Computed values

Within DFT (r2SCAN), La impurity at the bcc Mo Σ7 (321)[-111] symmetric tilt GB (substituting for Mo 3.6 Å from the boundary plane, one solute atom per 0.93 nm²) (remark: this method missed its lab check) is found to have a segregation energy from a substitutional site in bulk Mo (negative if bound) of -0.78 eV.
the Ta(CH3O)4(HCHO) + CH4 abstraction channel of the gas-phase Ta(CH3O)5 + CH3 reaction was studied in ωB97X-D3(BJ), where its reaction entropy at 298 K and 1 bar equals -1.6 J/(mol K) and its zero-point contribution to the reaction enthalpy equals 1.6 kJ/mol.
Within DLPNO-CCSD(T)/CBS//B3LYP-D4 plus ωB97M-V/SMD solvation, HF-mediated Si–O bond scission in the SiO2 model cluster Si(OH)2F-OSiH3 in water (1 further explicit water, etchant at 1 mol/L, associative path) (remark: this method missed its lab check; the change with temperature is unreliable) is found to have a log10 of the Eyring rate per bond in s⁻¹ (80 °C, 1 mol/L of etchant) of 1.8.
Within r²SCAN ΔSCF on r²SCAN+rVV10 geometries, an N atom (in C6H17N3Zr; bonded to 2 C and Zr; N-C 1.35 to 1.46 Å, N-Zr 2.10 Å) of the adsorbed product of the step O-Zr(NMe2)3* + H → O-Zr(NMe2)2(NMeCH2)* + H2 (earlier: Zr(NMe2)4 binds at O-H and loses NMe2 as HNMe2) on α-cristobalite SiO2(101) with 4.9 Q³ silanols/nm² (coverage 0.61 per nm²) (remark: not checked against measurements; the product may have lower forms) is found to have a core-level N 1s binding-energy shift (relative to N bonded to 2 C and Zr in gaseous Zr(NMe2)4) of 0.57 eV, an initial-state part of the N 1s shift (relative to N bonded to 2 C and Zr in gaseous Zr(NMe2)4) of 1.32 eV and a final-state (screening) part of the N 1s shift (relative to N bonded to 2 C and Zr in gaseous Zr(NMe2)4) of -0.75 eV.
substitutional nitrogen (N_O) with additional hydrogen near the a-SiO2/a-InGaZnO4 heterointerface (6.3 Å into the amorphous InGaZnO4 from interface 2) was studied in hybrid DFT (HSE06) (remark: one site in one model; the glass itself may hold the carrier; an unsure charge correction; this method missed its lab check), where its transition level above valence band of amorphous InGaZnO4 (+2/0) equals 2.10 eV.
the second transition state in the aqueous cleavage of the Ti-O bond of Ti(OSiH3)2(OH)-OSiH3 (a cluster model of a silicate of Ti) by HF2⁻ (3 further explicit waters, etchant at 1 mol/L, a path on which the metal first binds the new group; at this point: Ti-F forms) was studied in ωB97M-V/SMD//B3LYP-D4, where its Ti-O Wiberg bond order (bond to the leaving group) equals 1, its intrinsic atomic orbital charge on the central Ti equals 1.52 e, its intrinsic atomic orbital charge on the leaving O equals -0.85 e and its Ti-F Wiberg bond order (forming bond) equals 0.06.
Within LAK with a full core hole on r²SCAN geometries, an O atom (of a hydroxyl; neighbours In at 2.19 Å (which has 5 O), In at 2.19 Å (6 O), In at 2.25 Å (5 O); H at 0.969 Å; 0.97 Å from the defect) at interstitial H (charge +1; as a hydroxyl; nearest metals In at 2.5 Å, In at 2.6 Å, In at 2.7 Å, Ga at 2.7 Å and Zn at 3.0 Å) in amorphous In-Ga-Zn oxide (In:Ga:Zn = 5:1:6) (1 eV broadening, energy scale calibrated to ZnO's measured peak) (remark: such values missed their lab check; a learned potential made the glass) is found to have an onset of the O K-edge absorption (where the cross-section reaches 0.25 Mb) of 533.81 eV, a centroid of the O K-edge absorption (over 528 to 548 eV) of 539.22 eV, a peak energy of the O K-edge absorption (1st of 3 peaks) of 535.3 eV, a peak energy of the O K-edge absorption (2nd of 3 peaks) of 540.0 eV and a peak energy of the O K-edge absorption (3rd of 3 peaks) of 542.4 eV.
Within ωB97M-V/SMD//B3LYP-D4, the second transition state in the aqueous cleavage of the Si-Si bond of SiH2F-SiH3 (a cluster model of silicon) by water (helped by H3PO4) (3 further explicit waters, etchant at 1 mol/L, associative path; at this point: Si-Si breaks) (remark: the vibrations don't confirm a saddle) is found to have a Si-Si Wiberg bond order (bond to the leaving group) of 0.17, an intrinsic atomic orbital charge on the central Si of 1.38 e and an intrinsic atomic orbital charge on the leaving Si of -0.21 e.